compound & space group & functional & result \\
\hline
BaH2 & Pnma & HSEsol & calculated smallest direct gap 4.25 eV \\
β-MnS & #216 & r²SCAN & TO(Γ) frequency 286 cm-1 \\